Calculated properties

r2SCAN with semicore states run on a-InGaZnO₄ (cooling rate 270 K/ps), O atom (bonded to 3 In and 1 Zn at 2.02 to 2.32 Å), no defects, quench #7 (remark: such values missed their lab check; a learned potential made the glass) finished: ¹⁷O C_Q = -3.55 MHz
r2SCAN+rVV10 run on La-doped polar orthorhombic ZrO₂ (Pca2₁) with La on 6.25% of cation sites and charge-compensating vacancies on 1.56% of O sites, (001) film with ε_xx = ε_yy = -3% in the film plane, one quasirandom Zr₃₀La₂O₆₃ supercell, monodomain, index 1 for the long axis, index 3 for the polarization direction relative to fluorite finished: clamped-ion C33 = 427 GPa
harmonic transition-state theory on r2SCAN+rVV10//rev-vdW-DF2 run on the reaction MoO2(CH3)Br* + H* → MoO2Br* + CH4* on Mo(321) (remark: the same calculation in rev-vdW-DF2 missed its lab check on barriers; only an estimate, as no saddle converged) finished: log10 of the site-normalized forward rate constant in s⁻¹ at unit coverages, 200 °C = -1.5, log10 of the site-normalized forward rate constant in s⁻¹ at unit coverages, 300 °C = 1.0, log10 of the site-normalized forward rate constant in s⁻¹ at unit coverages, 400 °C = 2.8, log10(k_rev/s⁻¹) at 300 °C, per site at unit coverages = 3.1
ωB97X-D3(BJ) run on gaseous Mo(CO)4(NH3)⁻, doublet, anion of: amminetetracarbonylmolybdenum finished: zero-point vibrational energy (ZPVE) = 1.905 eV
PBE0-D3(BJ)//ωB97X-D3(BJ) run on gas-phase ion-pair formation e⁻ + W(OMe)3 → W(OMe)2⁺ + OCH3⁻ + e⁻ (remark: not checked against measurements) finished: thermodynamic threshold (T = 0 K) = 8.53 eV
PBEsol run on wurtzite AlN with Si on 6.25% of the cation sites and compensating vacancies on 2.08% of the cation sites, (0001) film at +3% biaxial strain, one quasi-random Al44Si3N48 cell (remark: not checked against measurements) finished: clamped static relative permittivity perpendicular to the c axis = 9.02, static dielectric constant along c at fixed strain = 10.84
HSE06 ΔSCF on r2SCAN+rVV10 geometries run on bare monoclinic ZrO2(-111), C atom (bonded to 3 H and Si; one of 2 alike) of intact adsorbed SiMe2(NMe2)2, coverage 0.75 per nm² (remark: not checked against measurements) finished: C 1s core-level shift with respect to C bound to 3 H and Si in gaseous bis(dimethylamino)dimethylsilane = 0.03 eV
r2SCAN on r2SCAN+rVV10 geometries run on Ru(0001) surface with a 1/4 ML p(2×2) oxygen adlayer in hcp hollow sites, Si atom (bonded to N and 3 C) of intact adsorbed SiMe3(NEt2), adsorbate coverage of 0.99 per nm² finished: net Bader charge of the silicon atom in the ground state = 2.86 e
transition-state theory on rev-vdW-DF2//r2SCAN+rVV10 run on amorphous SiO₂ with 4.1×10¹⁴ OH/cm², benzaldehyde adsorbed, in-plane cell area 1.45 nm², pressure of the gas 10 Pa (remark: not checked against measurements; one patch of a glass that a learned potential made; the slab has a lower form) finished: log10 of the equilibrium fractional coverage by the intact molecule at 250 °C, ignoring reactions = -3.0
rev-vdW-DF2//r2SCAN+rVV10 run on otherwise H-covered Si(001)-2×1 with rebonded SB steps, reaction GaCl3(g) → GaCl2* + Cl* (dissociative adsorption) at two neighbouring rebonded atoms at a step's foot (bare Si and bare Si), 4.73 nm² cell (remark: not checked against measurements) finished: energy change on going from the separated reactants to the product = -3.09 eV
r2SCAN+rVV10 with HSE06 band edges run on molybdenite (MoS₂) in P6₃/mmc, no. 194, interstitial arsenic (Asᵢ) (remark: a lower state may be missing) finished: (+/2+) charge transition level above the VBM = 0.46 eV, (+/2+) charge transition level below the CBM = 1.02 eV, (−/+) charge transition level above the VBM = 0.72 eV, (−/+) charge transition level below the CBM = 0.76 eV
r2SCAN run on Al7BN8 in Cm, interstitial Cl, an ordered alloy (remark: the guest may have taken a host atom's site) finished: shortest Cl–Al separation, defect charge +2 = 2.16 Å, shortest Cl–Al separation, defect charge +1 = 2.16 Å
DD-PBE0 run on oxygen vacancy in amorphous indium–gallium–zinc oxide (In:Ga:Zn atomic ratio 1:1:2), 162-atom cell, configuration 2, Fermi energy at the conduction band edge, ½O₂ reference (remark: a learned potential made the glass; not checked against measurements) finished: lowest defect formation energy over all sites, charge state +2 = 3.10 eV, lowest defect formation energy over all sites, charge state 0 = 2.64 eV
ωB97M-V/C-PCM//B3LYP-D4 run on the aqueous cleavage of the Ge-Ge bond of Ge(GeH3)(OH)2-GeH3 (a cluster model of germanium) by water (helped by H3PO4), 3 further explicit waters, etchant at 1 mol/L, direct path with no adduct (remark: this method missed its lab check; in ωB97M-V/SMD it lies below a neighboring minimum, so is no barrier from that side) finished: G(TS1) − G(separated reactants) for Ge–O formation, Ge–Ge cleavage and H transfer at 25 °C = 138.8 kJ/mol
r2SCAN+rVV10 run on clean Rh(111), surface Rh atom (bonded to H and 9 Rh; level with the adsorbate-free surface's top heavy atom; one of 2 alike) beside reacted HCOOH (split into CHO2 (on Rh) and H (on Rh)), adsorbate coverage of 1.01 per nm² (remark: other products may be lower) finished: r(Rh-H) = 1.86 Å, smallest bond length d(Rh–Rh) = 2.62 Å, largest bonded Rh–Rh distance = 2.77 Å
HSE06 run on oxygen vacancy in a TiN(001)/m-HfO₂(010)/TiN(001) electrode stack, distance to the outermost electrode plane 2.2 Å, interface 2, neighbours: 4 Hf, 1 Ti, sheet density 9.4×10¹³ cm⁻² (remark: one site in one model) finished: defect-induced gain in Bader electrons of the electrode = 0.20
r2SCAN run on HfO2 in Pca21, C on O's site next to Si on Hf's site, in its lowest form at each charge (remark: not checked against measurements) finished: relaxation volume of the defect with charge +1, electron chemical potential at the VBM = -1.0 Å³, defect relaxation volume in charge state +1 at E_F = E_CBM = 0.7 Å³
ωB97M-V/SMD//B3LYP-D4 run on combined attack of HF and H₃O⁺ on a Si(NH₂)₃-NHBH₂ cluster representing SiBN with Si–N bond rupture in aqueous medium, 3 additional explicit water molecules, 1 M preassociated etchant, associative pathway (remark: this method missed its lab check) finished: electronic complexation energy (reactant complex minus separated reactants) = -98.6 kJ/mol, electronic energy of the Si–O bond-forming first transition state with respect to the separated reactants = -91.9 kJ/mol, electronic energy change from the separated reactants to the first intermediate (adduct) = -130.8 kJ/mol, E_el(TS2, H transfer) − E_el(separated reactants) = -126.5 kJ/mol, electronic energy of the second intermediate (adduct) relative to the isolated reactants = -176.7 kJ/mol, relative electronic energy of TS3 (transfer of 2 H, separated reactants = 0) = -158.9 kJ/mol
PBEsol ΔSCF on r2SCAN+rVV10 geometries run on bare RuAl(110), surface Ru atom (bonded to 6 Al and 4 Ru, and to C and O of the adsorbate; 0.1 Å above the adsorbate-free surface's top heavy atom) beside intact adsorbed acetic acid, coverage 1.00 per nm² (remark: its lab check passed, but had no case like this; its calibration, in a metal, may not carry over) finished: Ru 3d5/2 binding energy (referenced to the Fermi level, calibrated to one measured line) = 279.11 eV
BEEF-vdW on rescaled rev-vdW-DF2 geometries run on B_Ta in TaSi₂(10-12) (Si-terminated, site depth 3.3 Å), off-site relaxation of B (remark: the same calculation in rev-vdW-DF2 missed its lab check on pure metals; metastable, as the impurity lies lower away from the site; reference state: metastable, as the impurity lies lower away from the site) finished: energy of segregation from the corresponding site 4.2 Å deep to this site (negative if favorable) = -0.99 eV
r2SCAN+rVV10 run on tetragonal (P42/nmc) ZrO₂ doped with 6.25 at.% Si (cation basis), in-plane lattice fixed to the polar phase's (111) plane at +1% biaxial strain, most stable orientation of this phase, one Zr₃₀Si₂O₆₄ special quasirandom structure (remark: the tetragonal cell is distorted, and is tetragonal only on average) finished: mean Si charge state from Bader partitioning, positive for electron loss = 3.30 e, mean Zr charge state from Bader partitioning, positive for electron loss = 2.70 e, mean O charge state from Bader partitioning, positive for electron loss = -1.37 e
RPBE-D3//r2SCAN+rVV10 run on AlMe3 adsorbed on β-Si3N4(10-10) with 4.5 NH2 and 4.5 NH per nm², 0.76 intact molecules per nm² (remark: not checked against measurements; counts from the monomer, though the vapour can be largely dimers) finished: E_ads (negative for stable adsorption) = -1.47 eV
RPBE//r2SCAN+rVV10 run on rearranged OH-terminated amorphous Al₂O₃ with 1.8 OH/nm² replaced by F, reaction OH(surface) + HF(g) → F(surface) + H2O(g), surface unit cell of 1.11 nm² (remark: not checked against measurements; one patch of a glass that a learned potential made) finished: cumulative average reaction energy up to this coverage, starting from zero = -0.57 eV, coverage-averaged reaction energy, 0.9 nm⁻² → this coverage = -0.50 eV
optB86b-vdW run on vertical heterostructure of two MoSe₂ layers beneath one WSe₂ layer, arranged AbA BaB AcA from the bottom up, bottom-up stacking notation, uppercase anions, strained into a commensurate 1×1 cell (remark: not checked against measurements) finished: calculated band-gap energy = 1.0 eV
ωB97M-V/SMD//B3LYP-D4 with 12 explicit outer waters run on aqueous [Ba(NH3)(H2O)8]²⁺, capped square antiprismatic, singlet finished: total charge on the outer waters from IAO population analysis = 0.50 e
scalar-relativistic r2SCAN run on isolated neutral K–Sb diatomic system, head-on impact, CM-frame energies, lowest electronic state obtained (remark: not checked against measurements) finished: classical turning point at 1 eV = 2.349 Å, classical turning point at 3 eV = 2.122 Å, classical turning point at 10 eV = 1.759 Å, classical turning point at 30 eV = 1.459 Å, classical turning point at 100 eV = 1.139 Å, classical turning point at 300 eV = 0.851 Å
CCSD(T)//ωB97X-D3(BJ) run on the gas-phase reaction Al(CH3CH(CH3)O)(CH3)2 + Si(OH)(NH2)3 → Al(OSi(NH2)3)(CH3)2 + CH3CH(CH3)OH, second reactant: a molecular model of a silanol on nitride; surface modeled: silicon nitride (remark: not checked against measurements; the new group bends back onto the metal, which a surface may not allow) finished: ΔH_rxn at 298 K = -61.8 kJ/mol
r2SCAN+rVV10 run on H-covered Si(001)-(2×1) whose reaction site has one C atom directly underneath, reaction SiH4(g) + H* → SiH3* + H2(g) (exchange with a surface group; the molecule's Si atom gives one of its own H atoms to the leaving group, and takes the surface's) at a surface Si atom, surface cell area 2.36 nm² finished: d(Si-Si) of the new bond, product = 2.35 Å, d_Si-H (new bond, final state) = 1.49 Å
ωB97M-V/SMD//B3LYP-D4 run on cleavage of the Si–Ge bond by HF in water for the SiF₃-GeH₃ cluster model of SiGe, associative attack at 1 molar etchant, with 3 more water molecules included explicitly (remark: this method missed its lab check) finished: G(product complex) − G(separated reactants) at 25 °C = -84.4 kJ/mol
r2SCAN run on TiSi2 in Fddd, Rh migration by the interstitial mechanism, axes a < b < c finished: Bader charge on Rh at the saddle point = -1.14 e, transition-state rhodium magnetic moment = 0.0 μB, transition-state relaxation volume = 20.7 Å³, minimum Rh-Si distance at the transition state = 2.30 Å, minimum Rh-Ti distance at the transition state = 2.52 Å
LAK on r2SCAN geometries run on a-In–Ga–Zn–O with cation ratio In:Ga:Zn = 5:1:6, O atom (neighbours Zn at 1.95 Å (which has 4 O), Zn at 1.97 Å (4 O), Zn at 1.99 Å (4 O), Ga at 2.10 Å (4 O); 2.45 Å from the defect) at interstitial H (charge -1; as H on metal; nearest metals Ga at 1.6 Å, Ga at 2.4 Å, Zn at 2.4 Å, Zn at 2.9 Å and In at 3.2 Å) (remark: such values missed their lab check; a learned potential made the glass; usually not the lowest form at this charge) finished: ¹⁷O C_Q = 1.14 MHz, EFG tensor asymmetry = 0.68
binary-encounter-Bethe (BEB) theory on Hartree-Fock orbitals with an ωB97M-V threshold run on gaseous Al(iBu), name: isobutylaluminium (remark: not checked against measurements) finished: total electron-impact ionization cross section at 8 eV = 0.297 Å², total electron-impact ionization cross section at 10 eV = 1.17 Å², total electron-impact ionization cross section at 12 eV = 1.89 Å², total electron-impact ionization cross section at 15 eV = 3.54 Å², total electron-impact ionization cross section at 20 eV = 6.81 Å², total electron-impact ionization cross section at 30 eV = 11.2 Å²